Computed values

Calculations on a defect pair of a vacancy on the hafnium sublattice and a vacancy on the oxygen sublattice in monoclinic hafnium(IV) oxide (at the O site with 3 Hf neighbors (average distance 2.08 Å), spin moment 1 μB in the -1 charge state and 0 μB in the -2 charge state) with HISS (remark: one charge is never the lowest (negative U); the host also self-traps holes; from an extrapolated curve; such barriers missed their lab check, and real ones can be far lower) yield a classical barrier for hole capture at charge state -2 (configuration-coordinate diagram) of 0.05 eV.
Calculations on the reaction Rh(CH2CHCH2)(CO)2(g) + 3 HCOOH(g) → Rh(s) + 8 CO(g) + 11/2 H2(g) with r2SCAN+rVV10//rev-vdW-DF2 (remark: this method missed its lab check, putting depositions too far uphill) yield an electronic energy of reaction of 9.19 eV, a reaction free energy at 200 °C with each gas at 1 bar of 1.62 eV, a reaction free energy at 300 °C with each gas at 1 bar of 0.35 eV and a reaction free energy at 400 °C with each gas at 1 bar of -0.93 eV.
With r²SCAN, we obtain for Sb at the coincidence interface of Mo(110) with TiN(001) (one solute atom per 0.84 nm², matched at 12:10 surface cells, rotated by 26.2°, TiN strained by -1.9% and -4.1%) (remark: not checked against measurements; an idealized interface, with no sites tried inside the TiN; the fracture surfaces are metastable) a solute free-surface segregation energy, TiN fracture surface vs bulk Mo substitutional site (negative if favourable) of -0.35 eV.
Calculations on the aqueous cleavage of the Si-Si bond of Si(OH)3-Si(SiH3)3 (a cluster model of silicon) by water (3 further explicit waters, in pure water, associative path) with PBE0-D3(BJ)/SMD//B3LYP-D4 (remark: this method missed its lab check) yield a ΔG of the reactant complex vs. separated reactants (25 °C) of 2.9 kJ/mol, a Gibbs energy change from the separated reactants to the first intermediate (adduct) at 25 °C of 59.5 kJ/mol, a relative Gibbs free energy of transition state 2 at 25 °C (Si–Si bond cleavage and H transfer, separated reactants taken as zero) of 65.4 kJ/mol, a Gibbs free energy of the second intermediate (bond cleaved, new group on the central atom) relative to the separated reactants at 25 °C of 34.5 kJ/mol, a ΔG(TS3, 2 H transfers) vs. separated reactants at 25 °C of 38.7 kJ/mol and a Gibbs free energy of the product complex relative to the separated reactants at 25 °C of -62.8 kJ/mol.
With optB88-vdW//rev-vdW-DF2, we obtain for SiN(CH3)2 adsorbed on the Co/Si-terminated CoSi2(110) surface (remark: the same calculation in rev-vdW-DF2 missed its lab check) an energy of formation from CH4(g), NH3(g), SiH4(g) and H2(g) of 0.51 eV.
Calculations on a defect pair of substitutional carbon on the silicon site and substitutional germanium on the silicon site in quartz (silicon(IV) oxide) in P3221 (lowest-energy configuration for each charge state) with HSE06 (remark: not checked against measurements) yield a donor level (+1/0) above Ev of 0.91 eV, a pressure coefficient of the energy separation from the VBM up to the (+1/0) level of -108 meV/GPa and a rate of change with pressure of EC − ET for the (+1/0) level of 213 meV/GPa.
With r2SCAN with semicore states, we obtain for an O atom (bonded to 1 Ga and 2 Zn at 1.81 to 1.95 Å) in amorphous Ga-Zn oxide (Ga:Zn = 1:1) (defect-free, quenched sample 3) (remark: such values missed their lab check; a learned potential made the glass) a ¹⁷O QCC (C_Q) of 4.84 MHz.
With r2SCAN with semicore states, we obtain for a Ga atom (bonded to 4 O at 1.82 to 1.86 Å) in amorphous Ga-Zn oxide (Ga:Zn = 2:1) (defect-free, quenched sample 6) (remark: such values missed their lab check; a learned potential made the glass; the sign means little, as η is near 1) a ⁷¹Ga quadrupole coupling constant (C_Q) of 14.3 MHz.
With RPBE-D3(0) on r2SCAN+rVV10 geometries, we obtain for a single N atom on free-standing graphene with a six-atom, one-ring hole whose 6 edge atoms are each terminated by one H (remark: barely checked against measurements; a lower state that displaces an atom of the sheet isn't counted) a binding energy Eb at the lowest-energy site (with respect to the isolated atom, positive for binding) of 1.76 eV, an adsorption energy referenced to ½ N2, at the deepest site of 3.27 eV and a change in adsorption energy from the pristine sheet to the deepest site, negative if more strongly bound of -1.11 eV.
Calculations on a defect pair of substitutional silicon on the zirconium site and substitutional tantalum on the zirconium site in monoclinic zirconium(IV) oxide in P21/c (charge +1, C1 symmetry, atom: the defect's Si, with 4 O as neighbours) with r²SCAN yield a maximum eigenvalue of the atom's 3×3 on-site Hessian block (all other atoms frozen) of 41.3 eV/Å², an intermediate principal value of the onsite force-constant tensor Φii (all other atoms clamped) of 38.1 eV/Å² and a self-force constant along the softest principal axis with the rest of the lattice frozen of 26.6 eV/Å².
Calculations on a defect pair of substitutional nitrogen on the oxygen site and substitutional nitrogen on the oxygen site in rutile tin(IV) oxide in P42/mnm (charge +1, spin 1/2, about C1 symmetry, nucleus: N with 1 N at 1.42 Å and 3 Sn at 2.14 to 2.23 Å, part of the defect, 1.42 Å from the atom with the most spin) with PBEsol on HSE06 geometries (remark: this charge is never the stable one; the sign means little, as η is near 1) yield a ¹⁴N nuclear quadrupole coupling constant of 3.52 MHz.
With DD-RSH-CAM, we obtain for substitutional arsenic on the oxygen site in dizinc stannate in P4122 (at the 8d position surrounded by 3 Zn and 1 Sn atoms at 2.04 Å on average) (remark: a lower state may be missing; the carriers may be the host's own; a charge may not be stable; a further charge may be stable; this method missed its lab check) a max. stable charge state q of 7 e.
Calculations on an ordered monolayer of the carboxylic acid C3H6O2 (R-COOH → RCOO* + ½ H2, R = ethyl) on bare Ir(111) substrate (4.49 molecules/nm², 2 per cell) with r2SCAN+rVV10 on rev-vdW-DF2 geometries (remark: not checked against measurements; a thicker slab probably binds a little more strongly) yield a reaction energy per molecule relative to the uncoated surface and gas-phase molecules (negative = favorable) of -1.17 eV.
With PBE0-D3(BJ) on r2SCAN+rVV10 geometries, we obtain for the reaction Si-CH3 + H2S → Si-SH + CH4 of one molecule with one Si-CH3 bond in organosilicate glass (SiCOH) with CH3/Si = 1 (Si22C22O33H66 model) (single site chosen for a low-energy product: bond length 1.85 Å, Si under attack with 2 O and 2 C neighbors, departing C with 3 H and 1 Si neighbors and angles to the bond of 111°, 111° and 112°) (remark: the same calculation in r2SCAN+rVV10 missed its lab check on reaction energies; the glass is a bond-switching model) a final-state energy relative to the free reactant molecule and pristine glass (by-product in the gas phase, negative if exoergic) of -0.80 eV.
Calculations on an O atom (bonded to 1 In and 2 Ga; 3.04 Å from the defect) at an O vacancy holding one H (charge -1; as H on metal; the missing O was bonded to 1 In and 2 Ga; nearest metals Ga at 1.8 Å, Ga at 2.0 Å, In at 2.4 Å, Ga at 2.8 Å and In at 3.1 Å) in amorphous InGaO_x (In/Ga = 2/1) with LAK on r2SCAN geometries (remark: such values missed their lab check; a learned potential made the glass; it may ionize in a larger cell; metals trap two of the electrons, and in HSE06 such forms are almost never as stable as charge +1) yield a ¹⁷O QCC (C_Q) of 4.88 MHz.
With DD-PBE0 on HSE06 geometries, we obtain for a substitutional beryllium impurity in diamond (carbon) (charge -1, spin 1/2, about C3v symmetry, nucleus: C with 4 C at 1.53 to 1.55 Å, 2.41 Å from the atom with the most spin, mean of 3 alike) an isotropic ¹³C hyperfine coupling constant of 22.8 MHz, a dipolar part of the ¹³C hyperfine interaction, (A∥ − A_iso)/2 of 5.13 MHz and a Voronoi spin population of the atom of 0.037 electrons.
Calculations on the gas-phase ion-pair formation e⁻ + InMe(NEt2) → In(NEt2)⁺ + CH3⁻ + e⁻ with CCSD(T)//ωB97X-D3(BJ) (remark: not checked against measurements) yield a 0 K thermochemical limit for the reaction of 7.53 eV.
Calculations on one Cl adatom on unpassivated Si(100) with buckled Si–Si dimers in a p(2×2) arrangement with transition-state theory on r2SCAN+rVV10 (remark: this method missed its lab check on barriers) yield a jump rate per path in the next-easiest direction after the easiest at 25 °C of 3.6e-12 s⁻¹, a jump rate per path in the next-easiest direction after the easiest at 100 °C of 2.5e-07 s⁻¹, a jump rate per path in the next-easiest direction after the easiest at 250 °C of 0.083 s⁻¹ and a jump rate per path in the next-easiest direction after the easiest at 400 °C of 96 s⁻¹.
With HSE06, we obtain for a defect pair of substitutional carbon on the aluminum site and substitutional zirconium on the aluminum site in α-aluminum(III) oxide in R-3c (charge +1, spin 1/2, about C3 symmetry, nucleus: O with 4 Al at 1.84 to 2.00 Å, 3.86 Å from the atom with the most spin, mean of 3 alike) (remark: this charge is never the stable one) an isotropic ¹⁷O hyperfine constant A_iso of -6.23 MHz, a ¹⁷O dipolar hyperfine coupling T (A∥ = a_iso + 2T) of -0.79 MHz, a ¹⁷O quadrupolar coupling constant CQ of 2.64 MHz, a quadrupole asymmetry parameter of 0.56, a Voronoi spin population of the atom of 0.005 electrons and a net s-electron spin within the atom's projector augmented-wave sphere of 0.001 electrons.
Calculations on gaseous NiCp(NO) with ωB97M-V//PBE0-D3(BJ) (remark: spin-contaminated) yield an energy of the triplet relative to the broken-symmetry singlet of 90.8 kJ/mol.
Calculations on a freestanding NW (wire axis ∥ [2-1-10], D = 1.16 nm) of intermetallic Cu2Al3 in P-3m1 (30 atoms per unit cell, composition Al18Cu12) with RPBE on rescaled r2SCAN geometries (remark: functionals differ widely on its moments) yield a g(EF), electronic density of states per atom at the Fermi level of 0.412 states/(eV atom).
Calculations on an adatom of vanadium on free-standing monolayer 2H-WS2 with HSE06 (remark: a hybrid suits the metal reservoir poorly; not checked against measurements) yield an E^f[D^0] with bcc V as the V reservoir of 2.44 eV.
With DD-PBE0 on HSE06 geometries, we obtain for substitutional nickel on the titanium site in anatase titanium(IV) oxide (charge -2, spin 1, about D2d symmetry, nucleus: Ni with 6 O at 2.01 to 2.09 Å, part of the defect and with the most spin) (remark: not checked against measurements) an eQV_zz/h for ⁶¹Ni of 4.16 MHz.
With rev-vdW-DF2, we obtain for Ti(CH3CH(CH3)O)4 adsorbed on Si-terminated C54-TiSi2(111) precovered with 13.2 H per nm² (1.82 nm² cell) (remark: the surface itself rearranges; the layer has a lower arrangement that the search missed; the search may have missed a lower arrangement of the layer; may include a further rebuilding of the surface) an adsorbate net charge from Bader charge analysis of -0.58 e, an adsorption-induced work function change of -0.88 eV and a highest-frequency harmonic mode of the adsorbate of 3074 cm⁻¹.
With HSE06, we obtain for substitutional arsenic on the gallium site in β-gallium sesquioxide in C2/m (at the Ga site with 4 O neighbors (average distance 1.84 Å), spin moment 0 μB in the +2 charge state and 1 μB in the +1 charge state) (remark: one charge is never the lowest (negative U)) a mass-weighted displacement ΔQ between charge states +2 and +1 of 3.02 amu^½ Å and a ΔR_max between charge states +2 and +1 of 0.33 Å.
With PBEsol on HSE06 geometries, we obtain for Al on Hf's site next to La on Zr's site in HfZrO4 in Pc (polar orthorhombic phase, Hf and Zr in alternate (001) planes, charge -1, spin 1/2, about C1 symmetry, nucleus: La with 8 O at 2.32 to 2.75 Å, part of the defect, 2.5 Å from the atom with the most spin) (remark: this charge is never the stable one; the isotropic part lacks core polarization) an A_iso(¹³⁹La) of 29.1 MHz and an anisotropic HF constant b of ¹³⁹La (defined by A∥ = a + 2b) of 19.8 MHz.
Calculations on substitutional lead on the boron site in Al7BN8 in Cm (chemically ordered alloy) with r2SCAN with HSE06 band edges (remark: this method missed its lab check) yield a max. stable charge state q of 1 e and a lowest charge state that is stable of -1 e.
With r²SCAN, we obtain for an O atom (bonded to 4 Zn; 3.01 Å from the defect) at an O vacancy with one H 2.3 Å away (charge -1; as H on metal; the missing O was bonded to 1 Ga and 3 Zn; the metals nearest to the vacant site are Ga at 1.5 Å, Zn at 1.7 Å, Zn at 1.7 Å, Zn at 2.6 Å and In at 3.4 Å) in amorphous phase of In-Ga-Zn-O with 1:3:6 cation stoichiometry (remark: such values missed their lab check; a learned potential made the glass; metals trap two of the electrons, and in HSE06 such forms are almost never as stable as charge +1) a ¹⁷O QCC (C_Q) of -1.45 MHz and a η (EFG) of 0.37.
With rev-vdW-DF2 on r2SCAN+rVV10 geometries, we obtain for the reaction In-O + NH3 → In-NH2 + H-O of one molecule with one In-O bond in amorphous In2O3 (mean over 3 typical bonds) (remark: barely checked against measurements; a learned potential made the glass; probably about 0.2 eV too low, to judge by coupled cluster on molecules; the search is unsure in glasses with a metal; at some sites the attacked bond doesn't fully break; at some sites it includes a lasting rearrangement of the glass) a barrier height ΔE‡ relative to the infinitely separated molecule and glass of 2.93 eV.
With harmonic transition-state theory on r2SCAN+rVV10//rev-vdW-DF2, we obtain for the reaction HCOOH* → CHOH* + O* on Ru(0001) precovered with 2.9 TMM per nm² (1.02 nm² cell, tmm: trimethylenemethane) (remark: the same calculation in rev-vdW-DF2 missed its lab check on clean surfaces' barriers; an adsorbed state may be short-lived; the barrier may be too high, as the path starts above the reactants' lowest state) a base-10 logarithm of the per-site reverse rate constant in s⁻¹ at 300 °C and unit coverages of 0.9.
Calculations on the aqueous-phase Si–N bond cleavage of Si(OSiH3)2(NH2)–NHSiH3 (silicon oxynitride cluster) by F⁻ in the presence of NH4⁺ (extra explicit H2O: 3, etchant: 1 mol/L, preassociated, mechanism: associative) with ωB97M-V/C-PCM//B3LYP-D4 (remark: this method missed its lab check) yield a ΔG of the reactant complex vs. separated reactants (25 °C) of 34.9 kJ/mol, an activation free energy from the separated reactants to the first transition state (Si–F bond formation) at 25 °C of 40.6 kJ/mol, a Gibbs energy change from the separated reactants to the first intermediate (adduct) at 25 °C of 20.8 kJ/mol, a ΔG(separated reactants → TS2) at 25 °C (H transfer) of 28.6 kJ/mol, a ΔG(IM2) relative to isolated reactants (adduct, T = 25 °C) of 3.7 kJ/mol and a Gibbs free energy of TS3 (Si-O bond formation) relative to the separated reactants at 25 °C of 38.1 kJ/mol.
Calculations on InGaZnO4:W (R3m) at a doping concentration of 4.9×10²⁰ cm⁻³ (4% of Zn replaced) (Ga and Zn in separate layers, periodic neutral dopants, undoped r2SCAN lattice, site symmetry 3m, no SOC) with LAK on r2SCAN geometries (remark: not checked against measurements) yield a dopant-induced VB edge shift (host-core reference) of -0.027 eV, a VBM spectral weight of 82 %, a tungsten character of the valence band edge of 0.1 %, a valence-band-edge spin splitting ΔEv (minority − majority) of 0.001 eV, a CBM energy of the doped crystal relative to the pristine CBM, after alignment at the host cores of -0.028 eV and a retained spectral weight at the conduction band minimum (CBM) of 99 %.